{"compound": "ScWC2", "space_group": "R-3m, #166", "method": "Eliashberg theory (on r2SCAN's linear response, with PBEsol's spin-orbit correction)", "electronic heat capacity coefficient calculated with r2SCAN, after any correction for spin-orbit interaction [mJ/(mol K²)]": 10.20, "anisotropic Eliashberg Tc with the r2SCAN functional (incl. SOC correction, if any) [K]": 17.8, "λe-ph": 1.60, "r2SCAN-based isotropic Migdal–Eliashberg critical temperature corrected for spin-orbit interaction where applicable [K]": 17.2, "spread of the SC gap Δ(k) over the FS (r2SCAN, incl. any SOC correction) [%]": 38, "clean-limit λL (r2SCAN, SOC-corrected where applicable) [nm]": 61}
{"compound": "nickeline (NiAs)", "space_group": "P63/mmc, #194", "method": "r2SCAN with the coupling to phonons", "electronic heat capacity coefficient calculated with r2SCAN, after any correction for spin-orbit interaction [mJ/(mol K²)]": 3.11}
{"compound": "Th2PbC", "space_group": "R-3m, #166", "method": "Eliashberg theory (on r2SCAN's linear response, with PBEsol's spin-orbit correction)", "electronic heat capacity coefficient calculated with r2SCAN, after any correction for spin-orbit interaction [mJ/(mol K²)]": 9.53, "anisotropic Eliashberg Tc with the r2SCAN functional (incl. SOC correction, if any) [K]": 3.5, "λe-ph": 0.79, "Tc (isotropic Migdal–Eliashberg) [K]": 3.0, "clean-limit λL (r2SCAN, SOC-corrected where applicable) [nm]": 64, "clean-limit coherence length (r2SCAN, with any SOC correction) [nm]": 133}
{"compound": "La3ZrO", "space_group": "Pm-3m, #221", "method": "r2SCAN with the coupling to phonons", "electronic heat capacity coefficient calculated with r2SCAN, after any correction for spin-orbit interaction [mJ/(mol K²)]": 20.21}
{"compound": "Nb4GaB", "space_group": "Cmcm, #63", "system": "spin-orbit: if heavy", "method": "r2SCAN with the coupling to phonons", "electronic heat capacity coefficient calculated with r2SCAN, after any correction for spin-orbit interaction [mJ/(mol K²)]": 10.85}
{"compound": "Ba7Pt5", "space_group": "C2/m", "method": "Eliashberg theory (on r2SCAN's linear response, with PBEsol's spin-orbit correction)", "electronic heat capacity coefficient calculated with r2SCAN, after any correction for spin-orbit interaction [mJ/(mol K²)]": 16.49, "anisotropic Eliashberg Tc with the r2SCAN functional (incl. SOC correction, if any) [K]": 0.0, "r2SCAN electron-phonon coupling constant λ including any spin-orbit correction": 0.27, "r2SCAN-based isotropic Migdal–Eliashberg critical temperature corrected for spin-orbit interaction where applicable [K]": 0.0, "λ⟨ω²⟩ [meV²]": 12.3, "logarithmic moment ω_log of the Eliashberg spectral function at the r2SCAN level, after any spin-orbit correction [meV]": 4.9}
{"compound": "Y2MgGa2", "space_group": "P4/mbm", "method": "r2SCAN with the coupling to phonons", "electronic heat capacity coefficient calculated with r2SCAN, after any correction for spin-orbit interaction [mJ/(mol K²)]": 9.16}
{"compound": "ZnZr8N4", "space_group": "I4/m, #87", "method": "r2SCAN with the coupling to phonons", "electronic heat capacity coefficient calculated with r2SCAN, after any correction for spin-orbit interaction [mJ/(mol K²)]": 28.99}